Simulation summary

- VCr$_2$Mn$_3$ (space group P4/mmm, #123), shear strain of +3.38% between the [001] and [110] directions: DFT (r2SCAN) average DOS within approximately ±0.2 eV of the Fermi level 1.218 states/eV per atom, E$_{strained}$ − E$_{unstrained}$ 4.723 meV per atom, shear stress component 3.919 GPa
- NbMo (space group Cmmm, #65): DFT (LDA) average DOS within approximately ±0.2 eV of the Fermi level 0.633 states/eV per atom, mean Fermi velocity ⟨v$_F$⟩ 7.488 10⁵ m/s
- Cu2ZnSi2 (space group C2/m), -1% biaxial strain in the (001) plane: hybrid DFT (HSE06) average DOS within approximately ±0.2 eV of the Fermi level 0.225 states/eV per atom, mean in-plane normal stress in the tension-positive convention -1.729 GPa
- ZrCo$_4$Al$_5$ (space group P4/mmm, #123): DFT (LDA) average DOS within approximately ±0.2 eV of the Fermi level 0.470 states/eV per atom
- In$_3$GaAs$_4$ (space group I4/mmm, #139): hybrid DFT (HSE06) average DOS within approximately ±0.2 eV of the Fermi level 0.513 states/eV per atom
- WTa$_5$Al$_2$ (space group P-4m2, #115): r2SCAN+D3(BJ) average DOS within approximately ±0.2 eV of the Fermi level 1.253 states/eV per atom
- BeCdPb$_2$As$_4$ (space group I-4, #82), -3.6% uniaxial strain parallel to [110]: DFT (r2SCAN) average DOS within approximately ±0.2 eV of the Fermi level 0.058 states/eV per atom, E$_{strained}$ − E$_{unstrained}$ 8.656 meV per atom, uniaxial stress (tension positive) -2.894 GPa
- LaPtPd$_2$Ga$_2$ (space group Cmmm, #65), under biaxial strain of -2.4% in the (010) plane: mBEEF average DOS within approximately ±0.2 eV of the Fermi level 0.459 states/eV per atom